Formula, Space group, System, Theory, Result, experiment
cubic diamond (carbon), -, shear strain of +1.8% between the [110] and [001] directions, DFT (PBEsol), lowest zone-center optical phonon frequency (negative if imaginary) 1286 cm-1; one-third of the trace of the high-frequency dielectric tensor 5.846; directionally averaged long-wavelength refractive index 2.418, "unstrained C (diamond, Fd-3m): electronic permittivity 5.76, refractive index 2.4195 (at 589 nm)"
NiCu₃, #221, -, DFT (PBEsol), lowest zone-center optical phonon frequency (negative if imaginary) 187.2 cm-1, -
zinc-blende indium phosphide, -, uniaxially strained by -3% along [110], GFN1-xTB (tight binding), lowest zone-center optical phonon frequency (negative if imaginary) 335.6 cm-1, -
BGaAlP3, Imm2, -, PET-MAD-S 1.6 (machine-learned potential), lowest zone-center optical phonon frequency (negative if imaginary) 121.8 cm-1, -
LaYRh₆Al₄, #191, -, rev-vdW-DF2, lowest zone-center optical phonon frequency (negative if imaginary) 18.64 cm-1, -
InGa₂AlO₆, #8, -, DFT (PBE), lowest zone-center optical phonon frequency (negative if imaginary) 88.10 cm-1, -
HfSSe, P3m1, -, optB88-vdW, lowest zone-center optical phonon frequency (negative if imaginary) 102.5 cm-1, -
MgCdTe₂, #115, -, PET-MAD-S 1.6 (machine-learned potential), lowest zone-center optical phonon frequency (negative if imaginary) 42.38 cm-1, -
ThB6, Pm-3m, "+1.6% biaxial strain in the (001) plane, other dimensions held", MACE-MPA-0 (machine-learned potential), lowest zone-center optical phonon frequency (negative if imaginary) 68.74 cm-1, -
gallium nitride, -, 2D sheet, DFT (PBE), lowest zone-center optical phonon frequency (negative if imaginary) 284.8 cm-1, -
BeY₂P₂S, #187, -, SevenNet-0 (machine-learned potential), lowest zone-center optical phonon frequency (negative if imaginary) 30.34 cm-1, -
SnHf₂SiO₈, #71, -, MACE-MPA-0 (machine-learned potential), lowest zone-center optical phonon frequency (negative if imaginary) 54.86 cm-1, -
GaAlNP, P3m1, -, MACE-MPA-0 (machine-learned potential), lowest zone-center optical phonon frequency (negative if imaginary) 137.3 cm-1, -
HfSi₂C₃, #44, -, PET-OMAD-S (machine-learned potential), lowest zone-center optical phonon frequency (negative if imaginary) 98.17 cm-1, -
Ca₂TiZrO₆, #123, -, SevenNet-0 (machine-learned potential), lowest zone-center optical phonon frequency (negative if imaginary) -259.8 cm-1, -
Mg₄SSeTe₂, #111, -, DFT (PBEsol), lowest zone-center optical phonon frequency (negative if imaginary) 56.01 cm-1; one-third of the trace of the high-frequency dielectric tensor 5.138; directionally averaged long-wavelength refractive index 2.267, -
MgZnPI, P3m1, -, DFT (PBE), lowest zone-center optical phonon frequency (negative if imaginary) 55.48 cm-1, -
Sr₂HfNbO₆, #123, -, DFT (PBE), lowest zone-center optical phonon frequency (negative if imaginary) -130.6 cm-1, -
Mg₂TaSb₃O₁₂, #35, -, MACE-MPA-0 (machine-learned potential), lowest zone-center optical phonon frequency (negative if imaginary) 87.17 cm-1, -
silver bifluoride, #166, -, DFT (PBEsol), lowest zone-center optical phonon frequency (negative if imaginary) 108.2 cm-1; one-third of the trace of the high-frequency dielectric tensor 2.477, -
Sc₈P₃I₃, #12, -, SevenNet-0 (machine-learned potential), lowest zone-center optical phonon frequency (negative if imaginary) 50.73 cm-1, -
HfTiS₂Se₂, #5, -, DFT (PBEsol), lowest zone-center optical phonon frequency (negative if imaginary) 45.79 cm-1; one-third of the trace of the high-frequency dielectric tensor 7.064; directionally averaged long-wavelength refractive index 2.658, -
In₂SeS, #160, "+1.5% strain along [0001], no Poisson relaxation", DFT-LDA, lowest zone-center optical phonon frequency (negative if imaginary) 42.32 cm-1, -
Fe₆AlPN₂, #121, -, PET-OMat-S (machine-learned potential), lowest zone-center optical phonon frequency (negative if imaginary) 84.58 cm-1, -
chromium sulfide bromide, #59, 4 GPa, rev-vdW-DF2, lowest zone-center optical phonon frequency (negative if imaginary) 81.54 cm-1, -
TiMoN₂, #25, -, PET-MAD-S 1.6 (machine-learned potential), lowest zone-center optical phonon frequency (negative if imaginary) 245.0 cm-1, -
NaAgO₂, #12, shear strain of +1.5% between the [010] and [100] directions, PET-OMat-S (machine-learned potential), lowest zone-center optical phonon frequency (negative if imaginary) 117.3 cm-1, -
cubic CsPbBr3, Pm-3m, -, SevenNet-l3i5 (machine-learned potential), lowest zone-center optical phonon frequency (negative if imaginary) 14.10 cm-1, -
Sc₂GaAlN₄, #160, 3 GPa, DFT (PBE), lowest zone-center optical phonon frequency (negative if imaginary) 111.7 cm-1; one-third of the trace of the high-frequency dielectric tensor 9.051; directionally averaged long-wavelength refractive index 3.009, -
Ti₂SiGe, #187, under biaxial strain of -1.6% in the (0001) plane, optB88-vdW, lowest zone-center optical phonon frequency (negative if imaginary) 174.8 cm-1, -
Ta₂TiCN₂, #6, -, MACE-MPA-0 (machine-learned potential), lowest zone-center optical phonon frequency (negative if imaginary) 96.62 cm-1, -
Ga₅AlPSb₅, #8, -, SevenNet-0 (machine-learned potential), lowest zone-center optical phonon frequency (negative if imaginary) 47.66 cm-1, -